Calculated properties

chalcopyrite LiGaTe2 (I-42d), temperature: 800; PET-MAD, by classical dynamics; mean linear thermal expansion coefficient from 300 to 800 K by molecular dynamics with a universal interatomic potential 17.3 10⁻⁶/K